Computed values

At the r2SCAN meta-GGA level, NbMn in Pm-3m, cubic shows a density of states within about 0.2 eV of the Fermi level of 0.292 states/eV per atom and a mean Fermi velocity of 7.137 10⁵ m/s. At the HSE06 hybrid DFT level, Hg2PdCu3 in P-3m1, trigonal shows a density of states within about 0.2 eV of the Fermi level of 0.245 states/eV per atom. According to mBEEF, Cr2SiMoC4 in P3m1 (on the lattice of Ti2SiMoC4) has a density of states within about 0.2 eV of the Fermi level of 0.311 states/eV per atom, a spin polarisation near the Fermi level of 7.46 % and a largest spin moment on one atom of 2.633 μB. At the r2SCAN meta-GGA level, VW3N4 in Amm2, orthorhombic shows a density of states within about 0.2 eV of the Fermi level of 0.501 states/eV per atom. At the HSE06 hybrid DFT level, CoRuAu2 in I-4m2, tetragonal (lattice fixed to that of RuRhAu2) shows a density of states within about 0.2 eV of the Fermi level of 0.387 states/eV per atom, a spin polarisation near the Fermi level of -50.18 % and a largest spin moment on one atom of 2.286 μB. At the MGGAC level, YPd2Al3 in P6/mmm shows a density of states within about 0.2 eV of the Fermi level of 0.377 states/eV per atom. According to GGA-PBEsol, WCuPtNi in I-4m2 has a density of states within about 0.2 eV of the Fermi level of 0.782 states/eV per atom, a mean Fermi velocity of 2.741 10⁵ m/s, a shear modulus (Hill average) of 74.89 GPa, a Young's modulus (Hill average) of 205.6 GPa, an elastic constant C11 of 311.0 GPa and an elastic constant C12 of 249.5 GPa. According to GGA-PBEsol, TiTa2Ru3 in P4/mmm, tetragonal has a density of states within about 0.2 eV of the Fermi level of 0.884 states/eV per atom, a shear modulus (Hill average) of 90.44 GPa, a Young's modulus (Hill average) of 243.1 GPa, an elastic constant C11 of 403.5 GPa, an elastic constant C12 of 168.0 GPa and an elastic constant C13 of 210.9 GPa. At the r2SCAN meta-GGA level, TaRu in P4/nmm, tetragonal (lattice fixed to that of VRu) shows a density of states within about 0.2 eV of the Fermi level of 0.562 states/eV per atom, a mean Fermi velocity of 5.020 10⁵ m/s, a Drude plasma energy (mean over directions) of 6.000 eV, a Drude plasma energy (in the basal plane) of 6.445 eV, a Drude plasma energy (along c) of 4.993 eV and a resistivity times mean free path, ρλ (mean over directions) of 8.562 10⁻¹⁶ Ω m². According to r2SCAN meta-GGA, Pd2B in Pnnm, orthorhombic (under uniaxial strain of +2% in the [001] direction) has a density of states within about 0.2 eV of the Fermi level of 0.265 states/eV per atom, an energy relative to the unstrained cell of 2.585 meV/atom and a uniaxial stress, positive in tension of 3.265 GPa. At the vdW-DF3-opt2 level, YPt5As in P4/mmm, tetragonal shows a density of states within about 0.2 eV of the Fermi level of 0.283 states/eV per atom. At the DFT-LDA level, zinc-blende SnGe (ε_biax = -2.25% in the (110) plane) shows a density of states within about 0.2 eV of the Fermi level of 0.045 states/eV per atom, an energy relative to the unstrained cell of 10.45 meV/atom and a mean in-plane stress, positive in tension of -2.703 GPa.